{"compound": "CrCdF4", "space_group": "I4/mcm", "method": "PBE", "enthalpy of formation [eV/atom]": -2.21}